Computed values

| Formula | Method | Energy from the start [eV] |
|---|---|---|
| Si: the Si(001) surface with 1 As, 2 B and 2 H added, structure c546dc | PBEsol | 0.26 |